Simulation summary

Task: estimate the DFT-PBEsol result for anatase TiO2 with 1 Zn_Ti + 1 Zn_i per 8 f.u. (lowest arrangement found, stress-free, space group P1, the ideal anatase cell's axes a ≤ b) (remark: the same calculation in PBEsol on the r2SCAN+rVV10 structure missed its lab check).
Answer: electronic dielectric constant along a 6.42, high-frequency relative permittivity ε∞ in the b direction 6.14 and ε∞ along c 5.92